Calculated properties

| crystal | symmetry | system | functional | remark | result |
|---|---|---|---|---|---|
| trigonal InGaSe2 | P3m1 | - | LDA | doubtful: the gap is so narrow that the bands may be inverted | orientationally averaged effective hole mass (harmonic average) 0.076 m0 |
| cubic AgTlGeF6 | F-43m | lattice parameters set to NaTlGeF6 values | PBEsol | doubtful | orientationally averaged effective hole mass (harmonic average) 2.323 m0 |
| WAl2 | P6422 | at 6 GPa | PBEsol | - | DOS near E_F (about ±0.2 eV) 0.713 states/eV per atom |
| monoclinic C18H10Cl2Bi2 | P2_1/c | - | r2SCAN+D3(BJ) | - | electron effective mass m* 1.96 m0 |
| tetragonal Fe2Rh5Cu | I4/mmm | - | LDA | - | DOS near E_F (about ±0.4 eV) 1.312 states/eV per atom; largest atomic spin magnetic moment 2.563 Bohr magnetons |
| orthorhombic MgAg2GeSe4 | Ama2 | - | MACE-MPA-0 (machine-learned potential) | - | atomic volume 27 Å3/atom |
| K2Na2CuPdS4 | Cm | - | MACE-MPA-0 (machine-learned potential) | - | atomic volume 23 Å3/atom |
| monoclinic MgTi2N | C2/m | - | PBEsol | - | atomic volume 14 Å3/atom |
| Cu3GaTe4 | I-42m | - | PBEsol | - | bulk modulus B 61 GPa |
| rhombohedral Mn2Co4AlGe | R-3m | - | HSE06 | doubtful | formation energy from the elements -0.3 eV/atom |
| N | P-1 | -0.75% uniaxial strain along [010] | MACE-MPA-0+D3(BJ) (machine-learned potential) | - | energy difference ΔE with respect to the unstrained lattice 0.016 meV/atom; stress along the uniaxial loading direction (positive for tension) -0.078 GPa |
| monoclinic MnPdSeS3 | Cm | ε_[010] = +0.8%, uniaxial | rev-vdW-DF2 | - | largest atomic spin magnetic moment 2.657 Bohr magnetons; energy difference ΔE with respect to the unstrained lattice 0.368 meV/atom; stress along the uniaxial loading direction (positive for tension) 0.900 GPa |
| tetragonal Ti3Mo2Al | P4/mmm | at 4 gigapascals | optB88-vdW | - | DOS near E_F (about ±0.2 eV) 1.040 states/eV per atom |
| tetragonal Zr5Rh4Co | P4/mmm | - | TASK | - | DOS near E_F (about ±0.2 eV) 0.906 states/eV per atom |
| monoclinic Ta9Ir | C2/m | ε_[010] = +1%, uniaxial | SevenNet-l3i5 (machine-learned potential) | - | energy difference ΔE with respect to the unstrained lattice 0.515 meV/atom; stress along the uniaxial loading direction (positive for tension) 0.929 GPa |
| orthorhombic VIrRhCo | Pmmm | at 8 gigapascals | r2SCAN+rVV10 | - | atomic volume 12 Å3/atom |
| rhombohedral VHfCN | R3m | - | r²SCAN | - | a-axis lattice constant 3.096 Å; lattice constant c 15.04 Å; mass density 10.19 g/cm^3; average nearest-neighbour interatomic distance 2.152 Å; minimum first-shell distance around V 2.104 Å; distance from vanadium to the furthest atom in its first coordination sphere 2.177 Å |
| orthorhombic Mg2MnSe3 | Imm2 | at 4 gigapascals | PBEsol | - | magnetic moment 0.8 μB per atom |
| hexagonal lithium nitride (Li3N) | P6/mmm | (0001) in-plane biaxial strain of +2.4%, no out-of-plane cell relaxation | LDA | doubtful | electron effective mass m* 0.32 m0 |
| antifluorite dimagnesium carbide | - | - | r²SCAN | - | calculated direct gap E_g,dir 1.982 eV |
| trigonal BaSrHg2Sb2 | P-3m1 | - | HSE06 | - | DOS near E_F (about ±0.2 eV) 0.273 states/eV per atom |
| Pb4Sn3S6Se | Cm | at 2 GPa | PBEsol | - | atomic volume 24 Å3/atom |
| NpPd2Si2 | I4/mmm | +1.2% biaxial strain in the (110) plane | r²SCAN | not the ground state | DOS near E_F (about ±0.2 eV) 0.734 states/eV per atom; spin polarisation of the electronic states near the Fermi level 13.25 %; energy difference ΔE with respect to the unstrained lattice 3.472 meV/atom; mean in-plane normal stress in the tension-positive convention 2.363 GPa |
| orthorhombic In2Au4BiSb | Amm2 | - | PET-OMAD-S (machine-learned potential) | - | atomic volume 22 Å3/atom |
| rhombohedral rhenium hexafluoride (ReF6) | R-3 | - | HSE06+D3(BJ) | - | magnetic moment 0.1 μB per atom |
| rhombohedral Al2NP | R3m | - | HSE06 | - | calculated direct gap E_g,dir 0.320 eV |
| orthorhombic Mg6Pd2AlGa | Pmm2 | ε_[010] = -1%, uniaxial | LDA | - | DOS near E_F (about ±0.2 eV) 0.369 states/eV per atom |
| triclinic Mg2SiGeO6 | P1 | - | PBEsol | doubtful: it relaxed to a cell whose proportions differ from the given one's by over 8% | electron effective mass m* 0.38 m0 |
| monoclinic HfTi3O8 | Cm | -1% (001) biaxial strain | PBEsol | - | calculated band gap 2.3 eV |
| monoclinic PdGaF6 | C2/m | - | rev-vdW-DF2 | doubtful: the average over energy may be far from the value at the Fermi level itself, and can even change the other way | DOS near E_F (about ±0.2 eV) 0.668 states/eV per atom |
| monoclinic AlBNP | C2/m | - | rev-vdW-DF2 | - | orientationally averaged effective hole mass (harmonic average) 0.704 m0 |
| trigonal TiSi3NbC5 | P3m1 | ε_[0001] = +0.5%, uniaxial | GAM | - | DOS near E_F (about ±0.2 eV) 0.300 states/eV per atom; energy difference ΔE with respect to the unstrained lattice 0.214 meV/atom; stress along the uniaxial loading direction (positive for tension) 1.688 GPa |